DFT results

hexagonal CSi in P6<sub>3</sub>mc, hexagonal, lithium interstitial (Li_i) at a (0001) double Shockley SF (DSSF) with (6,2) stacking, 4H polytype, Zhdanov symbol read towards the Si-terminated face, charge state q = +1 / r²SCAN (VASP) / Bader charge of Li at the lowest-energy site in or adjacent to the fault 0.8 e / distance from Li to its nearest C neighbor at the most energetically favorable site within or next to the fault 1.890 angstrom / lithium Bader net charge away from the fault (bulk-like site) 0.8 e / distance from Li to its nearest C neighbor in the bulk-like region far from the fault 1.890 angstrom
La2Rh2In in P4/mbm, r2SCAN structure / PBEsol + Boltzmann transport with a constant mean free path (remark: the same calculation in r2SCAN missed its lab check) / 295 K ordinary Hall coeff. (low field, B along a, − for electrons, + for holes) -2.37 ×10⁻¹⁰ m³/C / low-field ordinary R<sub>H</sub> (295 K, H ∥ c) -7.28 ×10⁻¹⁰ m³/C / ordinary Hall coefficient R<sub>0</sub> in the weak-field limit at 295 K, averaged over directions (negative for electron-like carriers) -4.00 ×10⁻¹⁰ m³/C